{"compound": "β-N4Si3", "system": "point defect C_N (site 1 of 2), 1 in every 16 substituted", "method": "PBE", "unit-cell parameter a [Å]": 7.700, "c-axis length [Å]": 2.943, "mean distance between the dopant and its 3 nearest neighbours [Å]": 1.811, "relative change in mean atomic volume [%]": 1.323}
{"compound": "NW", "space_group": "#186", "method": "PBE", "unit-cell parameter a [Å]": 2.916, "c-axis length [Å]": 6.443}
{"compound": "CuInTe2", "space_group": "P3m1", "method": "PBE", "unit-cell parameter a [Å]": 4.431, "c-axis length [Å]": 7.354, "crystal density [g/cm3]": 5.757, "average nearest-neighbor distance [Å]": 2.674, "shortest interatomic distance [Å]": 2.604, "experimental value": "CuInTe2 (chalcopyrite, I-42d): density 6 g/cm³"}
{"compound": "OsPZr", "space_group": "#189", "method": "r2SCAN", "unit-cell parameter a [Å]": 6.431, "c-axis length [Å]": 3.860, "experimental value": "a = 6.46, c = 3.842 Å (ordered Fe2P type)"}